Relaxed structures from a DFT study of these cases:
- interstitial P in MoSi2 (I4/mmm)
- a neutral Mo vacancy in MoSi2 (I4/mmm)
- P trapped at a vacancy of Mo in MoSi2 (I4/mmm)
- a neutral Si vacancy in MoSi2 (I4/mmm)
- P trapped at a vacancy of Si in MoSi2 (I4/mmm)
- P migration by the interstitial mechanism in MoSi2 (I4/mmm); on the way P takes a site of Si and pushes that atom out

They can include metastable forms, forms that only their symmetry keeps from distorting, and reference structures, such as a clean host or a free molecule. Many lattices were held, and may come from another functional. Learned potentials proposed many of the starting structures, and made any amorphous part.

A supercell (64 Mo, 1 P and 128 Si atoms), relaxed in r2SCAN:
193
Lattice="12.8122 0 -7.8202 0 -12.8122 -7.8202 -12.8122 0 -7.8202" pbc="T T T"
Si -3.213 -12.807 -20.829
Si 0 -12.806 -20.84
Si 3.214 -12.807 -20.829
Si 0 -9.609 -20.839
Mo -1.602 -11.212 -19.554
Mo 1.602 -11.212 -19.554
Si -6.394 -12.804 -18.265
Si 6.395 -12.804 -18.265
Si -3.204 -9.615 -18.263
Si 0.001 -9.618 -18.264
Si 3.205 -9.615 -18.263
Si 0 -6.47 -18.265
Si -7.981 -11.193 -16.927
Si -4.798 -11.209 -16.928
Si -1.6 -11.213 -16.931
Si 1.601 -11.213 -16.931
Si 4.799 -11.209 -16.928
Si 7.981 -11.193 -16.927
Si -4.809 -8.012 -16.929
Si -1.609 -8.02 -16.927
Si 1.61 -8.02 -16.927
Si 4.81 -8.012 -16.929
Si -1.665 -4.86 -16.901
Si 1.666 -4.86 -16.901
Mo 0.001 -3.221 -15.672
Mo -9.574 -12.783 -15.623
Mo -6.402 -12.809 -15.639
Mo 6.403 -12.809 -15.639
Mo 9.575 -12.783 -15.623
Mo -9.598 -9.603 -15.636
Mo -6.401 -9.606 -15.64
Mo -3.204 -9.607 -15.643
Mo 0 -9.606 -15.642
Mo 3.205 -9.607 -15.643
Mo 6.402 -9.606 -15.64
Mo 9.599 -9.603 -15.636
Mo -3.214 -6.412 -15.636
Mo 0 -6.404 -15.644
Mo 3.215 -6.413 -15.636
Mo -3.237 -3.233 -15.623
Mo 3.238 -3.233 -15.623
Si -4.801 -11.207 -14.354
Si -1.607 -11.2 -14.362
Si 1.608 -11.2 -14.362
Si 4.802 -11.207 -14.354
Si -7.999 -8.008 -14.352
Si -4.812 -8.007 -14.352
Si -1.605 -8.005 -14.356
Si 1.606 -8.005 -14.356
Si 4.813 -8.007 -14.352
Si 8 -8.008 -14.352
Si -11.209 -11.208 -14.343
Si -7.978 -11.188 -14.338
Si 7.979 -11.188 -14.338
Si 11.21 -11.208 -14.343
Si -4.833 -4.828 -14.338
Si -1.603 -4.808 -14.343
Si 1.604 -4.808 -14.343
Si 4.834 -4.828 -14.338
Si -1.609 -1.602 -14.343
Si 1.61 -1.602 -14.343
Si -6.403 -12.809 -13.016
Si -3.206 -12.811 -13.028
Si 0 -12.805 -13.028
Si 3.207 -12.811 -13.029
Si 6.404 -12.809 -13.016
Si -9.605 -9.613 -13.018
Si -6.405 -9.601 -13.019
Si -3.226 -9.58 -13.034
Si 0 -9.58 -13.037
Si 3.226 -9.58 -13.034
Si 6.406 -9.601 -13.019
Si 9.606 -9.613 -13.018
Si -9.586 -6.436 -13.034
Si -6.406 -6.415 -13.019
Si -3.207 -6.403 -13.018
Si 0 -6.407 -13.018
Si 3.208 -6.403 -13.018
Si 6.407 -6.415 -13.019
Si 9.587 -6.436 -13.034
Si -6.409 -3.207 -13.015
Si -3.213 -3.209 -13.009
Si 0 -3.21 -13.02
Si 3.214 -3.209 -13.009
Si 6.41 -3.207 -13.015
Mo -8.005 -11.209 -11.728
Mo -4.81 -11.2 -11.735
Mo -1.631 -11.177 -11.748
Mo 1.632 -11.177 -11.748
Mo 4.811 -11.2 -11.735
Mo 8.006 -11.209 -11.728
Mo -11.207 -8.012 -11.733
Mo -8.004 -8.012 -11.731
Mo -4.808 -8.003 -11.731
Mo -1.605 -8.004 -11.733
Mo 1.605 -8.004 -11.733
Mo 4.809 -8.003 -11.731
Mo 8.005 -8.012 -11.731
Mo 11.208 -8.012 -11.733
Mo -11.181 -4.839 -11.749
Mo -8.001 -4.816 -11.735
Mo -4.807 -4.806 -11.728
Mo -1.601 -4.804 -11.734
Mo 1.602 -4.804 -11.734
Mo 4.807 -4.806 -11.728
Mo 8.002 -4.816 -11.735
Mo 11.182 -4.839 -11.748
Mo -8.009 -1.602 -11.728
Mo -4.807 -1.602 -11.729
Mo -1.601 -1.602 -11.74
Mo 1.602 -1.602 -11.74
Mo 4.808 -1.602 -11.729
Si -3.258 -12.749 -10.471
Si 3.259 -12.749 -10.471
Si 0 -12.348 -10.466
Si -9.553 -3.267 -10.471
Si 9.554 -3.267 -10.47
Si -6.41 -9.605 -10.442
Si -3.221 -9.583 -10.445
Si 3.222 -9.583 -10.445
Si 6.411 -9.605 -10.442
Si 0 -9.546 -10.445
Si -9.591 -6.433 -10.445
Si -6.401 -6.411 -10.442
Si -3.204 -6.401 -10.443
Si 0.001 -6.398 -10.444
Si 3.205 -6.401 -10.443
Si 6.402 -6.411 -10.442
Si 9.591 -6.433 -10.445
Si -6.394 -3.211 -10.444
Si -3.201 -3.202 -10.441
Si 0.001 -3.203 -10.441
Si 3.202 -3.202 -10.441
Si 6.395 -3.211 -10.444
Si -3.2 -0.001 -10.44
Si 0 0 -10.441
Si 3.202 -0.001 -10.44
Si -1.665 -11.155 -9.081
Si 1.666 -11.156 -9.081
Si -4.809 -8.004 -9.109
Si -1.609 -7.996 -9.107
Si 1.61 -7.996 -9.107
Si 4.81 -8.004 -9.109
Si -7.981 -4.823 -9.107
Si -4.798 -4.806 -9.108
Si -1.6 -4.803 -9.111
Si 1.601 -4.803 -9.111
Si 4.799 -4.806 -9.108
Si 7.982 -4.823 -9.107
Si -10.747 -1.602 -9.085
Si -7.944 -1.602 -9.106
Si -4.796 -1.602 -9.107
Si -1.601 -1.602 -9.111
Si 1.602 -1.602 -9.111
Si 4.796 -1.602 -9.107
Si 7.945 -1.602 -9.106
Si 10.748 -1.602 -9.085
Mo 0 -12.795 -7.852
Mo 0 -9.612 -7.824
Mo -6.401 -6.41 -7.82
Mo -3.204 -6.409 -7.823
Mo 0 -6.409 -7.822
Mo 3.205 -6.409 -7.823
Mo 6.402 -6.41 -7.82
Mo -6.402 -3.207 -7.818
Mo -3.202 -3.204 -7.817
Mo 0 -3.204 -7.811
Mo 3.203 -3.204 -7.817
Mo 6.403 -3.207 -7.818
Mo -3.201 0 -7.817
Mo 0 0 -7.811
Mo 3.202 0 -7.817
Si -1.605 -8.011 -6.536
Si 1.606 -8.011 -6.536
Si -4.801 -4.809 -6.533
Si -1.607 -4.815 -6.542
Si 1.608 -4.815 -6.542
Si 4.802 -4.809 -6.533
Si -7.978 -1.602 -6.514
Si -4.805 -1.602 -6.533
Si -1.608 -1.602 -6.532
Si 1.609 -1.602 -6.532
Si 4.806 -1.602 -6.533
Si 7.979 -1.602 -6.514
Si 0 -6.435 -5.217
Si -3.206 -3.205 -5.208
Si 0 -3.211 -5.208
Si 3.207 -3.205 -5.208
Mo -4.802 -1.602 -3.907
Mo -1.619 -1.602 -3.88
Mo 1.62 -1.602 -3.88
Si 0.001 -3.668 -2.646
P 0 -1.602 -1.956

A supercell (64 Mo, 1 P and 128 Si atoms), relaxed in r2SCAN:
193
Lattice="12.8122 0 -7.8202 0 -12.8122 -7.8202 -12.8122 0 -7.8202" pbc="T T T"
Si -3.209 -12.809 -20.835
Si 3.21 -12.809 -20.835
Si 0.001 -9.612 -20.844
Mo -1.599 -11.212 -19.559
Mo 1.6 -11.212 -19.559
Si -6.396 -12.805 -18.265
Si 6.397 -12.805 -18.265
Si -3.207 -9.617 -18.265
Si 0 -9.624 -18.265
Si 3.208 -9.617 -18.265
Si 0.001 -6.541 -18.246
Si -7.986 -11.194 -16.928
Si -4.803 -11.208 -16.931
Si -1.603 -11.212 -16.935
Si 1.604 -11.212 -16.935
Si 4.803 -11.208 -16.931
Si 7.987 -11.194 -16.928
Si -4.813 -8.012 -16.929
Si -1.62 -8.032 -16.917
Si 1.621 -8.032 -16.917
Si 4.814 -8.012 -16.929
Si -1.702 -4.891 -16.867
Si 1.703 -4.891 -16.867
Mo -9.575 -12.78 -15.623
Mo -6.402 -12.806 -15.64
Mo -3.206 -12.805 -15.647
Mo 0 -12.803 -15.65
Mo 3.207 -12.805 -15.647
Mo 6.403 -12.806 -15.64
Mo 9.576 -12.78 -15.623
Mo -9.602 -9.603 -15.638
Mo -6.405 -9.604 -15.641
Mo -3.208 -9.608 -15.643
Mo 0 -9.611 -15.644
Mo 3.209 -9.608 -15.643
Mo 6.405 -9.604 -15.641
Mo 9.603 -9.603 -15.638
Mo -3.224 -6.424 -15.624
Mo 0 -6.43 -15.627
Mo 3.225 -6.424 -15.624
Mo 0.001 -3.273 -15.644
Mo -3.231 -3.233 -15.627
Mo 3.232 -3.233 -15.627
Si -11.217 -11.21 -14.354
Si -4.807 -11.204 -14.355
Si -1.608 -11.199 -14.365
Si 1.609 -11.199 -14.365
Si 4.808 -11.204 -14.355
Si 11.218 -11.21 -14.354
Si -8.004 -8.006 -14.353
Si 8.004 -8.006 -14.353
Si -7.982 -11.188 -14.339
Si 7.983 -11.188 -14.339
Si -4.818 -8.011 -14.347
Si -1.607 -8.014 -14.347
Si 1.608 -8.014 -14.347
Si 4.819 -8.011 -14.347
Si -4.833 -4.822 -14.337
Si -1.609 -4.825 -14.327
Si 1.61 -4.825 -14.327
Si 4.834 -4.822 -14.337
Si -1.588 -1.607 -14.347
Si 1.589 -1.607 -14.346
Si 0 -12.782 -13.054
Si -6.404 -12.808 -13.018
Si -3.214 -12.793 -13.035
Si 3.215 -12.793 -13.035
Si 6.405 -12.808 -13.018
Si -9.606 -9.616 -13.021
Si -6.409 -9.601 -13.018
Si -3.223 -9.585 -13.029
Si 0.001 -9.584 -13.032
Si 3.224 -9.585 -13.029
Si 6.41 -9.601 -13.018
Si 9.607 -9.616 -13.021
Si -9.591 -6.431 -13.03
Si -6.41 -6.41 -13.017
Si -3.211 -6.407 -13.011
Si 0 -6.414 -13.009
Si 3.212 -6.407 -13.011
Si 6.411 -6.41 -13.017
Si 9.591 -6.431 -13.03
Si -6.41 -3.203 -13.016
Si -3.213 -3.207 -13.012
Si 0 -3.219 -13.017
Si 3.214 -3.207 -13.012
Si 6.411 -3.203 -13.016
Si 0 0.001 -13.031
Mo -8.006 -11.208 -11.73
Mo -4.813 -11.197 -11.735
Mo -1.623 -11.168 -11.748
Mo 1.624 -11.168 -11.748
Mo 4.814 -11.197 -11.735
Mo 8.007 -11.208 -11.73
Mo -11.205 -8.012 -11.734
Mo -8.007 -8.01 -11.731
Mo -4.811 -8.003 -11.728
Mo -1.605 -8 -11.728
Mo 1.606 -8 -11.728
Mo 4.812 -8.003 -11.728
Mo 8.008 -8.01 -11.731
Mo 11.206 -8.012 -11.734
Mo -11.2 -4.818 -11.726
Mo -8.012 -4.811 -11.733
Mo -4.81 -4.804 -11.727
Mo -1.602 -4.805 -11.729
Mo 1.603 -4.805 -11.729
Mo 4.811 -4.804 -11.727
Mo 8.013 -4.811 -11.733
Mo 11.201 -4.818 -11.726
Mo -7.998 -1.6 -11.73
Mo -4.805 -1.601 -11.731
Mo -1.602 -1.603 -11.742
Mo 1.603 -1.603 -11.742
Mo 4.806 -1.601 -11.731
Mo 7.999 -1.6 -11.73
Si -3.251 -12.754 -10.469
Si 3.252 -12.754 -10.469
Si 0.001 -12.453 -10.484
Si -9.573 -3.232 -10.465
Si 9.573 -3.232 -10.465
Si -6.409 -9.604 -10.442
Si -3.217 -9.586 -10.444
Si 0 -9.561 -10.446
Si 3.218 -9.586 -10.444
Si 6.41 -9.604 -10.442
Si -9.591 -6.429 -10.445
Si -6.404 -6.408 -10.441
Si -3.205 -6.4 -10.439
Si 0 -6.398 -10.439
Si 3.206 -6.4 -10.439
Si 6.405 -6.408 -10.441
Si 9.592 -6.429 -10.445
Si -6.398 -3.205 -10.445
Si -3.202 -3.2 -10.442
Si 0 -3.201 -10.44
Si 3.203 -3.2 -10.442
Si 6.399 -3.205 -10.445
Si -3.201 -0.001 -10.446
Si 0.001 0 -10.449
Si 3.202 -0.001 -10.446
Si -1.646 -11.166 -9.095
Si 1.647 -11.166 -9.095
Si -4.806 -8.001 -9.108
Si -1.607 -7.996 -9.107
Si 1.608 -7.996 -9.107
Si 4.807 -8.001 -9.108
Si -7.984 -4.815 -9.106
Si -4.801 -4.804 -9.108
Si -1.601 -4.8 -9.108
Si 1.601 -4.8 -9.108
Si 4.802 -4.804 -9.108
Si 7.984 -4.815 -9.106
Si -7.958 -1.599 -9.11
Si -4.798 -1.599 -9.11
Si -1.601 -1.598 -9.115
Si 1.602 -1.598 -9.115
Si 4.799 -1.599 -9.11
Si 7.958 -1.599 -9.11
Si -10.835 -1.563 -9.048
Si 10.836 -1.563 -9.048
Mo 0.001 -12.81 -7.873
Mo 0 -9.607 -7.826
Mo -6.4 -6.407 -7.819
Mo -3.201 -6.404 -7.819
Mo 0 -6.402 -7.816
Mo 3.202 -6.404 -7.819
Mo 6.401 -6.407 -7.819
Mo -6.403 -3.204 -7.819
Mo -3.204 -3.203 -7.824
Mo 0 -3.195 -7.808
Mo 3.205 -3.203 -7.824
Mo 6.404 -3.204 -7.819
Si -1.604 -8.008 -6.536
Si 1.605 -8.008 -6.536
Si -4.799 -4.803 -6.533
Si -1.6 -4.798 -6.535
Si 1.601 -4.798 -6.535
Si 4.8 -4.803 -6.533
Si -7.982 -1.598 -6.518
Si -4.803 -1.597 -6.536
Si -1.608 -1.593 -6.547
Si 1.608 -1.593 -6.547
Si 4.804 -1.597 -6.536
Si 7.982 -1.598 -6.518
Si 0 -6.424 -5.212
Si -3.206 -3.193 -5.214
Si 0 -3.161 -5.186
Si 3.207 -3.193 -5.214
Mo -1.662 -1.538 -3.949
Mo 1.663 -1.538 -3.949
P 0.001 -3.907 -2.454
Si 0 -1.85 -2.171

A supercell (63 Mo, 1 P and 128 Si atoms), relaxed in r2SCAN:
192
Lattice="12.8122 0 -7.8202 0 -12.8122 -7.8202 -12.8122 0 -7.8202" pbc="T T T"
P -0.539 -12.81 -22.952
Si 0.003 -9.592 -20.845
Mo 1.581 -11.223 -19.584
Mo -4.811 -11.207 -19.543
Mo -1.631 -11.181 -19.515
Si -0.005 -9.599 -18.258
Si 3.202 -9.611 -18.27
Si 0.004 -6.406 -18.266
Si -3.215 -9.596 -18.241
Si -8.008 -11.2 -16.938
Si -4.815 -11.207 -16.92
Si -1.614 -11.201 -16.915
Si 1.603 -11.207 -16.935
Si 4.808 -11.211 -16.933
Si 8.026 -11.21 -16.926
Si -4.812 -8.004 -16.925
Si -1.604 -8.004 -16.925
Si 1.605 -8.008 -16.931
Si 4.804 -8.011 -16.932
Si -1.607 -4.821 -16.94
Si 1.615 -4.812 -16.938
Mo 0.012 -3.241 -15.65
Mo -6.404 -9.607 -15.64
Mo -3.207 -9.604 -15.635
Mo 0.001 -9.607 -15.641
Mo 3.205 -9.613 -15.648
Mo 6.41 -9.611 -15.642
Mo -3.207 -6.404 -15.64
Mo 0.002 -6.398 -15.644
Mo 3.205 -6.412 -15.645
Mo 6.404 -6.409 -15.641
Mo -3.204 -3.211 -15.635
Si -11.152 -11.16 -14.404
Si -8.006 -11.2 -14.353
Si 1.604 -11.209 -14.355
Si 4.806 -11.209 -14.358
Si -8.007 -8.006 -14.356
Si -4.809 -8.008 -14.35
Si -1.602 -8.006 -14.354
Si 1.607 -8.007 -14.357
Si 4.805 -8.009 -14.356
Si 7.996 -7.996 -14.353
Si -4.816 -4.817 -14.353
Si 1.618 -4.816 -14.351
Si 4.805 -4.806 -14.356
Si 1.66 -1.653 -14.404
Si -4.808 -11.21 -14.348
Si -1.603 -11.209 -14.349
Si 8 -11.197 -14.343
Si 11.152 -11.052 -14.264
Si -1.605 -4.823 -14.348
Si -1.659 -1.76 -14.265
Si -9.605 -9.607 -13.024
Si -6.404 -9.61 -13.017
Si -3.202 -9.609 -13.019
Si 0.004 -9.601 -13.026
Si 3.206 -9.608 -13.024
Si 6.399 -9.605 -13.018
Si 9.573 -9.575 -12.989
Si -9.603 -6.404 -13.022
Si -6.411 -6.409 -13.018
Si -3.206 -6.412 -13.017
Si 0.003 -6.408 -13.02
Si 3.209 -6.408 -13.022
Si 6.401 -6.404 -13.018
Si 9.606 -6.401 -13.017
Si -6.413 -3.207 -13.018
Si -3.239 -3.237 -12.989
Si 0.003 -3.221 -13.025
Si 3.207 -3.205 -13.024
Si 6.408 -3.202 -13.018
Si -3.233 0 -12.987
Si 3.194 0 -13.04
Si -0.086 0 -12.879
Mo 1.581 -1.589 -11.764
Mo -8.01 -11.211 -11.732
Mo -4.801 -11.211 -11.728
Mo -1.592 -11.208 -11.723
Mo 1.608 -11.206 -11.743
Mo 4.807 -11.209 -11.738
Mo -11.21 -8.011 -11.732
Mo -8.007 -8.011 -11.732
Mo -4.805 -8.009 -11.729
Mo -1.603 -8.004 -11.737
Mo 1.607 -8.001 -11.741
Mo 4.804 -8.006 -11.733
Mo 8 -8.001 -11.726
Mo 11.206 -8.001 -11.726
Mo -8.008 -4.806 -11.733
Mo -4.812 -4.811 -11.726
Mo -1.606 -4.812 -11.726
Mo 1.603 -4.801 -11.732
Mo 4.805 -4.801 -11.732
Mo 8.007 -4.803 -11.729
Mo -4.811 -1.605 -11.723
Mo -1.631 -1.631 -11.695
Mo 4.802 -1.601 -11.732
Si 0.023 -9.593 -10.451
Si 3.198 0 -10.455
Si -6.406 -9.613 -10.443
Si -3.205 -9.602 -10.448
Si 3.191 -9.623 -10.44
Si 6.399 -9.604 -10.441
Si -9.606 -6.409 -10.447
Si -6.411 -6.411 -10.442
Si -3.207 -6.407 -10.442
Si 0.004 -6.407 -10.446
Si 3.206 -6.404 -10.447
Si 6.401 -6.401 -10.442
Si 9.605 -6.406 -10.442
Si -9.622 -3.19 -10.44
Si -6.413 -3.209 -10.44
Si -3.215 -3.217 -10.421
Si -0.005 -3.213 -10.438
Si 3.202 -3.201 -10.449
Si 6.406 -3.199 -10.443
Si 9.607 -3.211 -10.448
Si -6.414 0 -10.44
Si -3.218 0 -10.421
Si -0.024 0 -10.403
Si 6.411 0 -10.445
Si 1.563 -11.249 -9.089
Si -1.603 -11.132 -9.137
Si -4.813 -8.001 -9.111
Si -1.607 -7.992 -9.12
Si 1.615 -8.001 -9.118
Si 4.81 -7.999 -9.114
Si -8.002 -4.813 -9.114
Si -4.812 -4.809 -9.105
Si -1.604 -4.809 -9.105
Si 1.605 -4.805 -9.111
Si 4.804 -4.802 -9.112
Si 7.999 -4.812 -9.11
Si 11.21 -1.68 -9.136
Si -11.25 -1.563 -9.089
Si -8.008 -1.613 -9.118
Si -4.815 -1.605 -9.1
Si -1.614 -1.611 -9.095
Si 1.603 -1.605 -9.114
Si 4.808 -1.601 -9.112
Si 8.026 -1.602 -9.105
Mo -3.204 -9.601 -7.815
Mo 0.012 -9.572 -7.83
Mo 3.222 -9.591 -7.828
Mo -3.207 -6.408 -7.819
Mo 0.002 -6.414 -7.824
Mo 3.205 -6.401 -7.825
Mo 6.404 -6.404 -7.821
Mo -9.59 -3.221 -7.828
Mo -6.404 -3.205 -7.82
Mo -3.207 -3.208 -7.815
Mo 0.001 -3.205 -7.821
Mo 3.205 -3.2 -7.828
Mo 6.41 -3.201 -7.822
Mo -9.601 0 -7.83
Mo -6.425 0 -7.818
Mo -3.212 0 -7.81
Mo 0.002 0 -7.815
Mo 3.208 0 -7.83
Mo 6.435 0 -7.819
Mo 9.663 0 -7.805
Si -1.605 -7.989 -6.528
Si 1.618 -7.997 -6.531
Si -4.809 -4.805 -6.53
Si -1.602 -4.806 -6.534
Si 1.607 -4.805 -6.537
Si 4.805 -4.803 -6.536
Si -8.006 -1.613 -6.533
Si -4.808 -1.602 -6.528
Si -1.603 -1.603 -6.529
Si 1.604 -1.603 -6.535
Si 4.806 -1.603 -6.538
Si 8.001 -1.615 -6.523
Si 0.003 -6.405 -5.199
Si -3.202 -3.204 -5.199
Si 0.004 -3.212 -5.206
Si 3.206 -3.204 -5.204
Si -6.408 0 -5.196
Si -3.203 0 -5.195
Si 0.007 0 -5.188
Si 3.212 0 -5.207
Si 6.405 0 -5.197
Mo -1.603 -4.808 -3.917
Mo 1.607 -4.811 -3.92
Mo -4.801 -1.601 -3.908
Mo -1.592 -1.604 -3.903
Mo 1.608 -1.607 -3.923
Mo 4.807 -1.603 -3.918
Si 0.023 -3.219 -2.631
Si -3.182 0 -2.613
Si 0.038 0 -2.625
Si 3.209 0 -2.627

A supercell (63 Mo, 1 P and 128 Si atoms), relaxed in r2SCAN:
192
Lattice="12.8122 0 -7.8202 0 -12.8122 -7.8202 -12.8122 0 -7.8202" pbc="T T T"
Si 0.008 -9.602 -20.85
Si 3.211 -12.805 -20.85
Mo -4.8 -11.212 -19.551
Mo -1.599 -11.214 -19.567
Mo 1.586 -11.227 -19.587
Si -6.41 -12.809 -18.262
Si 6.411 -12.809 -18.265
Si -3.205 -9.605 -18.259
Si -0.002 -9.605 -18.268
Si 3.2 -9.612 -18.27
Si 0.003 -6.402 -18.265
Si -8.004 -11.195 -16.939
Si -4.809 -11.206 -16.926
Si -1.607 -11.206 -16.929
Si 1.604 -11.208 -16.937
Si 4.808 -11.208 -16.932
Si 8.02 -11.204 -16.929
Si -4.808 -8.009 -16.93
Si -1.603 -8.004 -16.93
Si 1.605 -8.004 -16.932
Si 4.802 -8.011 -16.931
Si -1.61 -4.81 -16.934
Si 1.608 -4.792 -16.929
Mo -9.592 -12.808 -15.648
Mo -6.422 -12.81 -15.639
Mo -3.208 -12.81 -15.636
Mo 0.003 -12.81 -15.64
Mo -6.403 -9.608 -15.643
Mo -3.202 -9.605 -15.644
Mo 0.001 -9.6 -15.648
Mo 3.203 -9.609 -15.649
Mo 6.408 -9.613 -15.643
Mo -3.206 -6.4 -15.64
Mo -0.003 -6.37 -15.641
Mo 3.199 -6.404 -15.643
Mo 6.402 -6.41 -15.639
Mo -3.213 -3.213 -15.633
Mo -0.007 -3.136 -15.623
P -0.408 -0.412 -15.248
Si -11.164 -11.165 -14.402
Si -8.001 -11.195 -14.351
Si -4.806 -11.207 -14.352
Si -1.602 -11.206 -14.354
Si 1.606 -11.206 -14.358
Si 4.808 -11.206 -14.358
Si 11.177 -11.097 -14.356
Si -8.01 -8.01 -14.356
Si -4.809 -8.011 -14.353
Si -1.604 -8.006 -14.356
Si 1.606 -8.005 -14.358
Si 4.803 -8.009 -14.357
Si 8.002 -8.001 -14.354
Si 4.811 -4.81 -14.354
Si 1.715 -1.634 -14.354
Si 8.005 -11.197 -14.349
Si -4.829 -4.829 -14.349
Si -1.616 -4.825 -14.339
Si 1.616 -4.807 -14.348
Si -1.78 -1.779 -14.188
Si -6.406 -12.81 -13.017
Si -3.206 -12.808 -13.022
Si 0.005 -12.807 -13.014
Si 3.214 -12.809 -13.03
Si 6.406 -12.811 -13.018
Si -9.609 -9.609 -13.025
Si -6.404 -9.607 -13.019
Si -3.202 -9.607 -13.024
Si 0.003 -9.598 -13.03
Si 3.207 -9.606 -13.026
Si 6.404 -9.605 -13.021
Si 9.6 -9.594 -13.012
Si -9.608 -6.404 -13.019
Si -6.415 -6.415 -13.017
Si -3.21 -6.418 -13.015
Si 0.001 -6.406 -13.018
Si 3.207 -6.408 -13.021
Si 6.403 -6.41 -13.02
Si 9.608 -6.402 -13.017
Si -3.27 -3.27 -12.964
Si -6.418 -3.21 -13.015
Si -0.001 -3.227 -12.996
Si 3.218 -3.213 -13.011
Si 6.41 -3.204 -13.017
Si -3.227 -0.001 -12.997
Si -0.05 -0.052 -12.913
Mo -8.008 -11.211 -11.73
Mo -4.801 -11.21 -11.731
Mo -1.598 -11.203 -11.736
Mo 1.611 -11.201 -11.748
Mo 4.812 -11.207 -11.74
Mo -11.211 -8.008 -11.73
Mo -8.011 -8.011 -11.731
Mo -4.807 -8.01 -11.731
Mo -1.602 -8.004 -11.738
Mo 1.605 -8 -11.74
Mo 4.805 -8.008 -11.734
Mo 8.008 -8.007 -11.731
Mo 11.21 -8.005 -11.727
Mo -8.011 -4.806 -11.73
Mo -4.819 -4.819 -11.719
Mo -1.609 -4.814 -11.72
Mo 1.6 -4.8 -11.731
Mo 4.805 -4.805 -11.73
Mo 8.006 -4.806 -11.731
Mo -4.814 -1.609 -11.72
Mo -1.637 -1.637 -11.685
Mo 1.6 -1.6 -11.745
Mo 4.808 -1.603 -11.727
Si 0.031 -12.781 -10.458
Si 3.218 -12.794 -10.452
Si 0.018 -9.594 -10.452
Si 9.586 -3.226 -10.458
Si -3.192 -12.796 -10.442
Si -6.407 -9.611 -10.443
Si -3.197 -9.607 -10.446
Si 3.189 -9.623 -10.44
Si 6.405 -9.605 -10.445
Si -9.611 -6.407 -10.443
Si -6.417 -6.417 -10.439
Si -3.21 -6.413 -10.438
Si 0.003 -6.41 -10.442
Si 3.207 -6.408 -10.445
Si 6.403 -6.409 -10.445
Si 9.608 -6.409 -10.443
Si -9.607 -3.197 -10.446
Si -6.413 -3.21 -10.438
Si -3.22 -3.22 -10.411
Si -0.003 -3.218 -10.425
Si 3.208 -3.205 -10.438
Si 6.403 -3.204 -10.443
Si -3.217 -0.003 -10.426
Si -0.01 -0.011 -10.413
Si 3.207 -0.002 -10.447
Si 11.117 -1.695 -9.167
Si 1.551 -11.262 -9.084
Si -1.587 -11.157 -9.124
Si -4.814 -8.001 -9.111
Si -1.608 -7.999 -9.119
Si 1.617 -8.004 -9.119
Si 4.809 -8.004 -9.115
Si -8.001 -4.814 -9.111
Si -4.813 -4.813 -9.1
Si -1.604 -4.813 -9.1
Si 1.606 -4.81 -9.106
Si 4.803 -4.808 -9.11
Si 7.99 -4.823 -9.113
Si -11.155 -1.587 -9.123
Si -7.998 -1.608 -9.119
Si -4.813 -1.605 -9.1
Si -1.611 -1.611 -9.09
Si 1.607 -1.607 -9.109
Si 4.808 -1.603 -9.109
Si 8.002 -1.61 -9.114
Mo -3.212 -9.596 -7.823
Mo 0.004 -9.592 -7.828
Mo 3.219 -9.594 -7.827
Mo -3.205 -6.407 -7.818
Mo 0.002 -6.422 -7.819
Mo 3.204 -6.403 -7.823
Mo 6.403 -6.409 -7.821
Mo -9.597 -3.212 -7.823
Mo -6.407 -3.205 -7.818
Mo -3.208 -3.208 -7.812
Mo 0.002 -3.208 -7.816
Mo 3.207 -3.202 -7.823
Mo 6.412 -3.206 -7.82
Mo 3.213 0.001 -7.827
Mo 6.442 -0.003 -7.821
Mo 9.674 -0.007 -7.805
Si -1.61 -7.996 -6.528
Si 1.618 -8.001 -6.531
Si -4.808 -4.808 -6.529
Si -1.601 -4.807 -6.53
Si 1.605 -4.806 -6.532
Si 4.801 -4.809 -6.533
Si -7.996 -1.609 -6.528
Si -4.807 -1.602 -6.53
Si -1.601 -1.601 -6.53
Si 1.606 -1.602 -6.533
Si 4.806 -1.603 -6.536
Si 7.987 -1.616 -6.519
Si 0.003 -6.406 -5.197
Si -3.201 -3.201 -5.201
Si 0.005 -3.205 -5.202
Si 3.206 -3.202 -5.203
Mo -1.6 -4.801 -3.909
Mo 1.602 -4.801 -3.91
Mo -4.801 -1.6 -3.909
Mo -1.595 -1.595 -3.897
Mo 1.609 -1.598 -3.915
Mo 4.809 -1.602 -3.917
Si 0.016 -3.191 -2.622
